Computed values

Formula	Symmetry	System	Functional	Remark	Result
Li2InAlSe4	I-42m	neutral Al-on-In antisite, 40-atom cell, from the pure elements	HSE06 hybrid DFT	doubtful: it includes the strain energy of another functional's geometry	formation energy -0.8 eV
KSnSb	P63mc, no. 186	neutral Sb interstitial, 24-atom host supercell	PBEsol+D3(BJ)	doubtful	net spin moment of the cell 0.473 μB; largest spin moment on one atom 0.076 μB
Pb3SnO6	R-3	(11-20) surface, 8.9 Å film	HSE06 hybrid DFT	doubtful: the cells may differ in a second way, such as a distortion that only some of them made, so their differences needn't come from the stated change	ionization potential 6.1 eV
CaSn2Br6	C2/m	sheet, 3 layers	DFT-LDA	-	ionization potential 6.7 eV
Cu2ScAlS2Se2	C2, no. 5	-	r2SCAN meta-GGA	doubtful	electron effective mass 0.84 m_e
Sc3In3Ga2N8	P2/m	Sn substituting for Ga (site 2 of 2), 1 in 4	HSE06 hybrid DFT	doubtful: the cell isn't fully relaxed	substitution energy 1.9 eV
Co2Pt5Ni3(100) surface	C2/m, no. 12	film thickness 12.2 Å	DFT (PBEsol)	-	surface energy 2.6 J/m2
kotulskite (PdTe)	P63/mmc	(10-10) surface, 3.6 Å film	PBEsol+DMFT	-	largest lasting moment of a d shell in the paramagnet 0.029 μB; largest instantaneous moment of a d shell 0.698 μB; mass enhancement of the quasiparticles 1.023